formula  space group  case  theory  remark  energy of substitution [eV]
Zn3Al2Sn3N8  P-4  Ge replacing Al (site 2 of 2), 1 out of 4  PBEsol  -  2.39
ordered PbSe0.25Te0.75  Pmmm  Bi replacing Pb (site 2 of 3), 1 out of 16  r²SCAN+SOC  doubtful: it includes the strain energy of another functional's geometry  0.51